At the r²SCAN level, the sulfur-beryllium pair (S_N–Be_Ga) in gallium(III) nitride (GaN) (charge 0, Cs symmetry, local vibrational mode: the 4th highest of 5, mostly of atoms other than the defect's Be, in a phonon gap) (remark: its lab check passed, but had no case like this) shows an isotope shift of the harmonic wavenumber (³⁴S in place of ³²S at an S 2.14 Å from the defect's Be) of -8.8 cm-1.

At the r²SCAN level, the sulfur-nitrogen pair (S_O–N_O) in monoclinic gallium(III) oxide (charge +3, at a 3-fold site of O, C1 symmetry, local vibrational mode: the only one, shared by the defect's N and S) (remark: its lab check passed, but had no case like this) shows an isotope shift of the harmonic wavenumber (³⁴S in place of ³²S at the defect's S) of -7.4 cm-1 and an isotope shift of the harmonic wavenumber (¹⁵N in place of ¹⁴N at the defect's N) of -20.4 cm-1.